When the Gaᵢ defect in monoclinic Ga₂O₃ (total spin moment of 0 μB in the +3 charge state and 1 μB in the +2 charge state) is calculated with DD-r²SCAN (remark: one charge is never the lowest (negative U)), the mass-weighted atomic displacement between the relaxed +3 and +2 charge states is 3.11 amu^½ Å and the peak atomic displacement for the +3/+2 charge-state pair is 0.21 angstrom. We ran r2SCAN meta-GGA on Lu on Hf's site in HfO2 (space group Pca21) (net spin 1 μB at charge 0 and 0 μB at charge -1) (remark: the same atoms are lower as another defect) and found that its mass-weighted atomic displacement between the relaxed 0 and -1 charge states is 2.31 amu^½ Å and its peak atomic displacement for the 0/-1 charge-state pair is 0.11 angstrom. When the Se_{N} defect in beta-N₄Si₃ (on N bonded to 3 Si at 1.74 Å on average, magnetization 0 μB per cell at charge -1 and 1 μB per cell at charge -2, not the lowest-energy form at charge -1) is calculated with DD-r²SCAN (remark: it has rearranged away from the named sites; one charge is never the lowest (negative U)), the mass-weighted atomic displacement between the relaxed -1 and -2 charge states is 4.32 amu^½ Å and the peak atomic displacement for the -1/-2 charge-state pair is 0.41 angstrom. We ran HISS on Sn on Si's site next to interstitial H in diamond cubic Si (space group Fd-3m) (net spin 0 μB at charge +1 and 1 μB at charge 0, in a metastable form at charge 0) (remark: one charge is never the lowest (negative U)) and found that its mass-weighted atomic displacement between the relaxed +1 and 0 charge states is 2.32 amu^½ Å and its peak atomic displacement for the +1/0 charge-state pair is 0.36 angstrom. When the V_{Si} defect in 3C-CSi (space group F4̄3m, No. 216) (total spin moment of 1 μB in the +1 charge state and 0 μB in the 0 charge state) is calculated with DD-r²SCAN (remark: the same atoms are lower as another defect; may be a broken-symmetry spin state; the spin is unsure), the mass-weighted atomic displacement between the relaxed +1 and 0 charge states is 0.56 amu^½ Å and the peak atomic displacement for the +1/0 charge-state pair is 0.09 angstrom. We ran r2SCAN meta-GGA on the S_{O} defect in indium gallium zinc oxide InGaZnO₄ (space group P2/m, No. 10) (cation-ordered model, O sublattice site surrounded by 2 Ga + 2 Zn at 2.03 Å on average, spin moment 0 μB at charge +2 and 1 μB at charge +1, higher-energy local minimum at charge +2) (remark: one charge is never the lowest (negative U); one charge would lose its carrier to a band) and found that its mass-weighted atomic displacement between the relaxed +2 and +1 charge states is 8.84 amu^½ Å and its peak atomic displacement for the +2/+1 charge-state pair is 0.68 angstrom. We ran HISS on the C_{N} defect in wurtzite AlN (total spin moment of 2 μB in the +1 charge state and 1 μB in the 0 charge state) and found that its mass-weighted atomic displacement between the relaxed +1 and 0 charge states is 1.38 amu^½ Å and its peak atomic displacement for the +1/0 charge-state pair is 0.16 angstrom. When the Cd_{Si} defect in quartz (O₂Si) (space group P3₂21, No. 154) (total spin moment of 0 μB in the 0 charge state and 1 μB in the -1 charge state) is calculated with r2SCAN meta-GGA (remark: it has rearranged away from the named sites), the mass-weighted atomic displacement between the relaxed 0 and -1 charge states is 18.71 amu^½ Å and the peak atomic displacement for the 0/-1 charge-state pair is 1.90 angstrom. We ran HISS on the Li_{Ga}–Hᵢ center in wurtzite GaN (space group P6₃mc, No. 186) (total spin moment of 1 μB in the 0 charge state and 0 μB in the -1 charge state) and found that its mass-weighted atomic displacement between the relaxed 0 and -1 charge states is 1.95 amu^½ Å and its peak atomic displacement for the 0/-1 charge-state pair is 0.15 angstrom. We ran HSE06 hybrid DFT on interstitial H near the amorphous-SiO₂-on-amorphous-InGaZnO₄ interface (model 2) (site in a-InGaZnO₄ at 0.8 Å from interface no. 2, bound to 1 O in the +1 state and to 1 Ga plus 1 In in the -1 state) (remark: one site in one model; one charge is only metastable; the glass itself may hold the carrier; its depth differs with its charge; this method missed its lab check; includes rebonding) and found that its ΔQ between the relaxed geometries of charge states +1 and -1 is 10.2 amu^½ Å. We ran DD-r²SCAN on a vacancy of Zr in monoclinic ZrO2 (space group P21/c) (net spin 1 μB at charge -3 and 0 μB at charge -4) (remark: one charge is never the lowest (negative U)) and found that its mass-weighted atomic displacement between the relaxed -3 and -4 charge states is 2.88 amu^½ Å and its peak atomic displacement for the -3/-4 charge-state pair is 0.29 angstrom. We ran HSE06 hybrid DFT on the Si_{Ga}–V_{As} center in zinc-blende AsGa (net magnetization 0 μB (q = +2), 1 μB (q = +1), metastable geometry for q = +2) (remark: one charge is never the lowest (negative U); the pair isn't bound at some charges) and found that its mass-weighted atomic displacement between the relaxed +2 and +1 charge states is 12.30 amu^½ Å and its peak atomic displacement for the +2/+1 charge-state pair is 0.90 angstrom. We ran HISS on the Sb_{Al} defect in α-Al₂O₃ (total spin moment of 0 μB in the 0 charge state and 1 μB in the -1 charge state) and found that its mass-weighted atomic displacement between the relaxed 0 and -1 charge states is 4.32 amu^½ Å and its peak atomic displacement for the 0/-1 charge-state pair is 0.36 angstrom. We ran HSE06 hybrid DFT on an As vacancy near the interface of Al2O3 on cation-terminated In0.5Ga0.5As(001) (4.8 Å into the In0.5Ga0.5As from interface 2, the lower cation-terminated (001) face of In0.5Ga0.5As against Al2O3, at a site bonded to 2 Ga + 2 In) (remark: one site in one model; one charge is only metastable; the defect moves or rebonds away from this site; not converged with the cell's size; this method missed its lab check; includes rebonding) and found that its ΔQ between the relaxed geometries of charge states -1 and -3 is 19.0 amu^½ Å.